First-principles data

GGA-PBE predicts that Li6SbBi in P-6m2 has a volume of 20 Å³ per atom.
GGA-PBEsol predicts that Li8HfO6 in R-3 (+2% biaxial strain in the (0001) plane) has a volume of 9 Å³ per atom.